Calculated properties

cristobalite-like GeSe2 [I-42d], Au on Ge's site / DD-RSH-CAM (remark: a charge may not be stable) / highest stable charge: 3 e
YAG (yttrium aluminium garnet), interstitial lithium atom ($\mathrm{Li_{i}}$) / DD-RSH-CAM (remark: a lower state may be missing; a further charge may be stable; this method missed its lab check) / highest stable charge: 1 e / lowest stable charge: 0.00 e
ordered Mg$_{0.5}$Zn$_{0.5}$Se [P$\bar{4}$m2], interstitial molybdenum atom ($\mathrm{Mo_{i}}$), an ordered alloy / r²SCAN+rVV10 with HSE06 band edges (remark: a lower state may be missing) / highest stable charge: 3 e / lowest stable charge: -1 e
zinc-blende cadmium(II) telluride [F$\bar{4}$3m], rhenium atom occupying a cadmium lattice site ($\mathrm{Re_{Cd}}$) / DD-RSH-CAM (remark: a charge may not be stable; a further charge may be stable) / highest stable charge: 2 e
sellaite (magnesium difluoride), interstitial platinum atom ($\mathrm{Pt_{i}}$) / r²SCAN with HSE06 band edges (remark: a further charge may be stable; a lower state may be missing; the carriers may be the host's own; a charge may not be stable) / highest stable charge: 4 e
tetragonal PbTiO3 [P4mm], Bi on Ti's site / r²SCAN with HSE06 band edges (remark: a further charge may be stable; this method missed its lab check) / highest stable charge: 1 e / lowest stable charge: -1 e
ordered AlSb$_{0.125}$As$_{0.875}$ [F$\bar{4}$3m], fluorine atom occupying an antimony lattice site ($\mathrm{F_{Sb}}$), an ordered alloy / hybrid DFT (HSE06) (remark: a further charge may be stable) / highest stable charge: 2 e / lowest stable charge: 0.00 e
rhombohedral bismuth triselenide [R$\bar{3}$m], cobalt atom occupying a bismuth lattice site ($\mathrm{Co_{Bi}}$) / r²SCAN+rVV10 with HSE06 band edges (remark: this method missed its lab check) / highest stable charge: 0.00 e / lowest stable charge: -1 e